Computed values

1. 2H-WSe2 [P63/mmc], Cl on Se's site next to Cl on Se's site, 2H polytype, at the measured lattice, charge 0, atom: Cl with 3 W at 2.52 to 2.53 Å and 6 Se at 3.24 to 3.25 Å, part of the defect: HSE06 ΔSCF on r²SCAN geometries (remark: such values missed their lab check, which had only other elements) Cl 2p core-level binding energy shift relative to substitutional Cl on the Se site in charge state +1 -1.32 eV